Q: What does r2SCAN+rVV10 give for a T-phase (P42/nmc) ZrO2 (001) film with 4 layers of metal ions and vacuum on both sides (indexed on a 3.6 × 3.6 × 5.2 Å cell, bare) (remark: not checked against measurements)?
A: The tensile (+) or compressive (−) surface stress along the cell's 5.08 Å axis is 1.85 N/m, the in-plane surface stress normal to the 5.08 Å lattice vector (positive = tensile) is 1.85 N/m and the magnitude of the surface shear stress along the 5.08 Å cell edge is 5.83 N/m.